Calculated properties

Q: What does PBEsol on HSE06 geometries give for interstitial B in monoclinic HfO2 (P21/c) (charge 0, spin 1/2, about C1 symmetry, nucleus: Hf with 7 O at 2.10 to 2.21 Å and 1 B at 2.36 Å, 2.36 Å from the atom with the most spin) (remark: hardly checked against measurements for such a metal; this charge is never the stable one; the orbital term is left out, and may be large; the isotropic part lacks core polarization)?
A: The isotropic ¹⁷⁷Hf hyperfine coupling a is -12.3 MHz and the axial ¹⁷⁷Hf hyperfine coupling b (A∥ = a + 2b) is 8.48 MHz.